Simulation summary

trigonal lanthanum platinum palladium silicide (LaPt2PdSi2) (No. 164) by r2SCAN+SOC => cell volume per atom 18.0 Å³ per atom
orthorhombic aluminum germanide (Al5Ge) (No. 65), neutral aluminum on the germanium site, 36-atom simulation cell by r²SCAN => average outward breathing displacement of the defect's nearest neighbours -0.025 Å, largest atomic shift in the host crystal 0.026 Å
cubic gold niobium telluride (Au3NbTe4) (No. 215), substitutional lead impurity at the gold site, 1/12 substitution by PET-OMat-S (machine-learned potential) => ΔE_sub 0.73 eV
rhombohedral Hf-Mn-Co compound Hf2MnCo3 (No. 166), substitutional iridium impurity at the cobalt site, 1/12 substitution by PBEsol => electronic DOS in a window of about ±0.4 eV centered on the Fermi energy 1.107 states/eV per atom, electron spin polarization in an energy window around EF 1.42 %, total spin magnetic moment of the cell 10.15 μ_B, largest atomic spin magnetic moment 1.906 μ_B
rhombohedral scandium indium sulfide (Sc2In2S) (No. 166), neutral interstitial oxygen atom, 35-atom supercell, referenced to the pure elements by HSE06 (remark: doubtful: it includes the strain energy of another functional's geometry) => E_form -3.74 eV
CaMgSbI (R-3m), sheet, 1 layer by rMS-RPBEl => ionization potential 5.15 eV
Bi2Sb4S4Te5, substitutional tin impurity at the bismuth site (next to 2 S and 4 Te) in a sheet, 1/4 substitution by HSE06 (remark: doubtful) => electron affinity χ 5.10 eV
1T'-TaTe2 (C2/m), Sn substituting for Te (site 1 of 3), 5.56% Sn by r2SCAN+SOC => electronic DOS in a window of about ±0.4 eV centered on the Fermi energy 0.444 states/eV per atom
orthorhombic Rh-Cu compound RhCu5 (No. 65) by PET-MAD-S 1.6 (machine-learned potential) => Hill shear modulus 58.90 GPa, Young's modulus E in the Hill approximation 156.2 GPa, νH 0.326, longitudinal wave speed cL in a polycrystal 4.836 km s⁻¹, S-wave velocity of the polycrystalline material 2.459 km s⁻¹, elastic Debye temperature θD 358.9 K
rhombohedral Ru-Co compound RuCo6 (No. 166) by r²SCAN (remark: doubtful) => Hill shear modulus 108.8 GPa, Young's modulus E in the Hill approximation 279.4 GPa, elastic constant C11 400.9 GPa, elastic constant C12 141.1 GPa, elastic constant C13 107.3 GPa, elastic constant C33 426.2 GPa
Hf2ZrSiC4 (P3m1), In substituting for Si, 1 in 4 by r²SCAN => a 3.566 Å, c-axis length 10.83 Å, mean separation between the doped site and its nearest neighbour (NN) 2.217 Å, relative change in volume per atom 1.975 %
trigonal Sr-Mg-Au-Zn compound SrMgAu2Zn2(11-20) surface (No. 164), 9.0 Å thick by r²SCAN => average distance from each atom to its closest neighbor 2.728 Å, film thickness measured between the outermost atomic centers 6.829 Å, shortest nearest-neighbor distance 2.534 Å
tetragonal Pd-Ag compound Pd8Ag (No. 139) by PBEsol => cell volume per atom 14.7 Å³ per atom
rhombohedral Al6C3N2 (No. 166), substitutional selenium impurity at the nitrogen site, 1/8 substitution by HSE06 (remark: doubtful) => total spin magnetic moment of the cell 0.500 μ_B, largest atomic spin magnetic moment 0.016 μ_B
monoclinic BaSr3Cu2Si4O14 (No. 8) by r²SCAN => cell volume per atom 14.2 Å³ per atom
trigonal Pt5S4Se3Te3 (No. 156), neutral interstitial tellurium, 45-atom simulation cell by r2SCAN+D3(BJ) => electronic DOS in a window of about ±0.4 eV centered on the Fermi energy 0.262 states/eV per atom
hexagonal Mg-La-Pd compound MgLaPd (No. 189), neutral magnesium on the lanthanum site, 27-atom supercell, referenced to the pure elements by PBEsol => E_form 0.73 eV
trigonal Ni-Au compound Ni7Au2 (No. 162), neutral nickel on the gold site, 27-atom simulation cell by PBEsol => electronic DOS in a window of about ±0.4 eV centered on the Fermi energy 1.522 states/eV per atom, electron spin polarization in an energy window around EF -65.04 %, total spin magnetic moment of the cell 13.23 μ_B, largest atomic spin magnetic moment 0.690 μ_B
ReB2-type RuB2 (P63/mmc), (10-10) surface, 7.5 Å film by MGGAC (remark: doubtful) => electronic DOS in a window of about ±0.2 eV centered on the Fermi energy 0.260 states/eV per atom
cubic Y-Ni-Al compound Y3Ni6Al2 (No. 229), substitutional zinc impurity at the aluminum site, 1/8 substitution by HSE06 => ΔE_sub 0.66 eV
cubic Ni-Pd-Cu-Sn compound NiPdCuSn (No. 216) by SCAN => calculated Eg 0.00 eV
cubic Ag-Cu-Bi compound AgCu4Bi (No. 216), substitutional platinum impurity at the silver site, 1/4 substitution by MS-B86bl (remark: doubtful) => ΔE_sub -0.13 eV
hexagonal Zr4C2SbAs (No. 187), neutral interstitial oxygen atom, 32-atom simulation cell by LAK => electronic DOS in a window of about ±0.4 eV centered on the Fermi energy 0.379 states/eV per atom
Ti5TaIn4 (P4/mmm), (101) surface, 11.7 Å film by r2SCAN+D3(BJ)-ATM => E_vac − EF 3.82 eV